Computed values

Crystal; System; Functional; Remark; Result
polar orthorhombic (Pca21) HfO2 with S on 1.56% of the anion sites; stress-free, Hf32O63S cell, single domain, axis 1 the long one and 3 along the polarization as counted from fluorite; r²SCAN+rVV10; not checked against measurements; "piezoelectric coefficient e33 -1.49 C/m²; piezoelectric coefficient e31 -1.54 C/m²; piezoelectric coefficient e32 -1.47 C/m²; piezoelectric coefficient e15 -0.23 C/m²; piezoelectric coefficient e24 0.66 C/m²"
polar Pca2₁ ZrO₂ with cation-site fractions of 6.25% Sr and 12.5% Nb; no applied stress, random alloy modelled by one Zr₂₆Nb₄Sr₂O₆₄ SQS, single-domain, axis convention: 1 the longest axis, 3 parallel to P on the fluorite-referenced branch; r²SCAN+rVV10; not checked against measurements; "piezoelectric coefficient e33 -1.45 C/m²; piezoelectric coefficient e31 -2.36 C/m²; piezoelectric coefficient e32 -2.42 C/m²; piezoelectric coefficient e15 -0.17 C/m²; piezoelectric coefficient e24 1.04 C/m²"
wurtzite Zn0.67Mg0.33O with Ga on 4.17% of the cation sites and compensating vacancies on 2.08% of the cation sites; stress-free, one quasi-random Zn29Mg16Ga2O48 cell, single domain; PBEsol; not checked against measurements; "piezoelectric coefficient e33 1.43 C/m²; piezoelectric coefficient e31 -0.63 C/m²; piezoelectric coefficient e15 -0.45 C/m²; e31,f piezoelectric coefficient of a substrate-clamped film -1.41 C/m²"
wurtzite AlN with Mg on 25% of the cation sites and Hf on 25% of the cation sites, with the dopants filling whole columns along c; stress-free, Al24Mg12Hf12N48 cell, single domain; LDA; not checked against measurements; "piezoelectric coefficient e33 3.25 C/m²; piezoelectric coefficient e31 -0.92 C/m²; piezoelectric coefficient e15 -0.21 C/m²; e31,f piezoelectric coefficient of a substrate-clamped film -3.20 C/m²"
wurtzite ZnS with Ca on 33.3% of the cation sites; stress-free, one quasi-random Zn32Ca16S48 cell, single domain; HSE06; not checked against measurements; "piezoelectric coefficient e33 1.09 C/m²; piezoelectric coefficient e31 -0.22 C/m²; piezoelectric coefficient e15 -0.18 C/m²; e31,f piezoelectric coefficient of a substrate-clamped film -0.97 C/m²"
wurtzite GaN with Be on 8.33% of the cation sites and Hf on 8.33% of the cation sites; stress-free, one quasi-random Ga40Be4Hf4N48 cell, single domain; r²SCAN+rVV10; not checked against measurements; "piezoelectric coefficient e33 0.98 C/m²; piezoelectric coefficient e31 -0.44 C/m²; piezoelectric coefficient e15 -0.27 C/m²; e31,f piezoelectric coefficient of a substrate-clamped film -0.74 C/m²"
polar orthorhombic (Pca21) HfO2 with Sr on 3.12% of the cation sites and Nb on 6.25% of the cation sites; stress-free, one quasi-random Hf29Nb2SrO64 cell, single domain, axis 1 the long one and 3 along the polarization as counted from fluorite; LDA; not checked against measurements; "piezoelectric coefficient e33 -1.49 C/m²; piezoelectric coefficient e31 -1.39 C/m²; piezoelectric coefficient e32 -1.40 C/m²; piezoelectric coefficient e15 -0.14 C/m²; piezoelectric coefficient e24 0.77 C/m²"
polar orthorhombic (Pca21) ZrO₂ with Ho on 12.5% of the cation sites and compensating vacancies on 3.12% of the O sites; no applied stress, random alloy modelled by one Zr₂₈Ho₄O₆₂ SQS, single-domain, axis convention: 1 the longest axis, 3 parallel to P on the fluorite-referenced branch; r²SCAN+rVV10; "not checked against measurements; a more distorted form of the stress-free polar phase is lower"; "piezoelectric coefficient e33 -1.08 C/m²; piezoelectric coefficient e31 -0.33 C/m²; piezoelectric coefficient e32 -1.29 C/m²; piezoelectric coefficient e15 0.03 C/m²; piezoelectric coefficient e24 0.78 C/m²"
polar Pca2₁ ZrO₂ with cation-site fractions of 6.25% Mg and 12.5% Ta; no applied stress, random alloy modelled by one Zr₂₆Ta₄Mg₂O₆₄ SQS, single-domain, axis convention: 1 the longest axis, 3 parallel to P on the fluorite-referenced branch; LDA; not checked against measurements; "piezoelectric coefficient e33 -1.80 C/m²; piezoelectric coefficient e31 -1.48 C/m²; piezoelectric coefficient e32 -1.74 C/m²; piezoelectric coefficient e15 -0.17 C/m²; piezoelectric coefficient e24 0.80 C/m²"
polar Pca2₁ ZrO₂ with cation-site fractions of 6.25% Y and 3.12% Mo; no applied stress, random alloy modelled by one Zr₂₉Y₂MoO₆₄ SQS, single-domain, axis convention: 1 the longest axis, 3 parallel to P on the fluorite-referenced branch; HSE06; not checked against measurements; "piezoelectric coefficient e33 -1.59 C/m²; piezoelectric coefficient e31 -2.48 C/m²; piezoelectric coefficient e32 -2.04 C/m²; piezoelectric coefficient e15 -0.44 C/m²; piezoelectric coefficient e24 0.53 C/m²"
polar orthorhombic (Pca21) ZrO2 with V on 6.25% of the cation sites and N on 3.12% of the anion sites; stress-free, one quasi-random Zr30V2O62N2 cell, single domain, axis 1 the long one and 3 along the polarization as counted from fluorite; r²SCAN; "not checked against measurements; functionals disagree widely"; piezoelectric coefficient e33 -1.59 C/m²
polar Pca2₁ HfO₂ with cation-site fractions of 6.25% Sr and 12.5% Nb; no applied stress, random alloy modelled by one Hf₂₆Nb₄Sr₂O₆₄ SQS, single-domain, axis convention: 1 the longest axis, 3 parallel to P on the fluorite-referenced branch; r²SCAN; not checked against measurements; "piezoelectric coefficient e33 -1.24 C/m²; piezoelectric coefficient e31 -2.77 C/m²; piezoelectric coefficient e32 -1.95 C/m²; piezoelectric coefficient e15 -0.28 C/m²; piezoelectric coefficient e24 0.81 C/m²"
polar orthorhombic (Pca21) ZrO2 with Si on 3.12% of the cation sites and Sn on 3.12% of the cation sites; stress-free, one quasi-random Zr30SiSnO64 cell, single domain, axis 1 the long one and 3 along the polarization as counted from fluorite; HSE06; not checked against measurements; "piezoelectric coefficient e33 -1.85 C/m²; piezoelectric coefficient e31 -2.63 C/m²; piezoelectric coefficient e32 -2.00 C/m²; piezoelectric coefficient e15 -0.48 C/m²; piezoelectric coefficient e24 0.73 C/m²"
Be/Zr co-substituted wurtzite GaN with cation-site fractions of 4.17% Be and 4.17% Zr; cell and ions relaxed to zero stress, one Ga₄₄Be₂Zr₂N₄₈ SQS cell, single ferroelectric domain; r²SCAN; not checked against measurements; "piezoelectric coefficient e33 0.80 C/m²; piezoelectric coefficient e31 -0.39 C/m²; piezoelectric coefficient e15 -0.26 C/m²; e31,f piezoelectric coefficient of a substrate-clamped film -0.61 C/m²"
polar orthorhombic (Pca21) Hf0.5Zr0.5O2 with C on 1.56% of the anion sites and compensating vacancies on 1.56% of the O sites; stress-free, one quasi-random Hf16Zr16CO62 cell, single domain, axis 1 the long one and 3 along the polarization as counted from fluorite; PBEsol; not checked against measurements; "piezoelectric coefficient e33 -1.06 C/m²; piezoelectric coefficient e31 -1.25 C/m²; piezoelectric coefficient e32 -1.30 C/m²; piezoelectric coefficient e15 -0.15 C/m²; piezoelectric coefficient e24 0.86 C/m²"
polar Pca2₁ Hf₀.₅Zr₀.₅O₂ with cation-site fractions of 6.25% Mg and 12.5% Ta; no applied stress, random alloy modelled by one Hf₁₃Zr₁₃Ta₄Mg₂O₆₄ SQS, single-domain, axis convention: 1 the longest axis, 3 parallel to P on the fluorite-referenced branch; PBEsol; not checked against measurements; "piezoelectric coefficient e33 -1.46 C/m²; piezoelectric coefficient e31 -1.93 C/m²; piezoelectric coefficient e32 -1.62 C/m²; piezoelectric coefficient e15 -0.26 C/m²; piezoelectric coefficient e24 0.70 C/m²"